Computed values

formula & symmetry & system & theory & remark & substitutional energy [eV] \\
\hline
SnSSe & P63mc & Sb_S defect, 1/8 substitution & rVV10 & doubtful: it relaxed to a cell whose proportions differ from the given one's by over 8% & 1.45 \\
monoclinic zinc diphosphide & - & Al_Zn defect (site 1 of 2), 1/8 substitution & rMS-RPBEl & doubtful: it includes the strain energy of another functional's geometry & 0.32 \\
CoMn2Si & Pmmm & Ni_Si defect, 1/8 substitution & r²SCAN & doubtful & 1.17 \\
MgLa5Sc2 & I4mm & In substituting for Mg, 1 in 4 & HSE & doubtful: the cells may differ in a second way, such as a distortion that only some of them made, so their differences needn't come from the stated change & -0.53 \\
InCoSc3 & P63/mmc & Fe_Co defect, 1/6 substitution & DFT-LDA & doubtful: it includes the strain energy of another functional's geometry & 0.54 \\
ordered In0.5Al0.5S & Ima2 & Sn_Al defect, 1/8 substitution & HSE & doubtful: it includes the strain energy of another functional's geometry & 3.25 \\
ScHf2Rh4Zn & R-3m & Cd substituting for Zn, 1 in 4 & rev-vdW-DF2 & doubtful: it includes the strain energy of another functional's geometry & 0.59 \\
AgFeZr2F11 & C2/m & Lu substituting for Zr, 1 in 4 & WC & doubtful: it includes the strain energy of another functional's geometry & -0.56 \\
Zr10Si7 & P-31m & Ga substituting for Si (6-fold site), 1 in 21 & MACE-MPA-0 (machine-learned potential) & - & 0.85 \\
Ta3V2C5 & C2/m & B substituting for C (next to 3 Ta and 3 V), 1 in 15 & r2SCAN+SOC & doubtful: it includes the strain energy of another functional's geometry & 0.23 \\
GST-124 & R3m & Ti_Ge defect, 1/7 substitution & GGA-PBEsol & doubtful: it includes the strain energy of another functional's geometry & -0.15 \\
NiPdGe & P4/nmm & Mg_Ni defect, 1/8 substitution & GGA-PBEsol & - & 1.56 \\